Simulation summary

ωB97X-D3(BJ) predicts that gaseous AlF2Br⁻ (doublet, anion of: bromodifluoroaluminium) has an Al partial atomic charge (Hirshfeld) of 0.15 e, a Hirshfeld atomic charge of each F of -0.38 e, a Br partial atomic charge (Hirshfeld) of -0.39 e, a Hirshfeld ρs(Al) of 0.81, a Hirshfeld atomic spin population of each F of 0.05 and a Hirshfeld ρs(Br) of 0.10.